First-principles data

## ZrHfO₄ (Cmmm), at 3 gigapascals
DFT (r2SCAN) results
theoretical band gap: 4.2 eV

## Rh₂MgCaN₂ (Fmmm)
PET-MAD-S 1.6 (machine-learned potential) results
formation energy: -0.6 eV per atom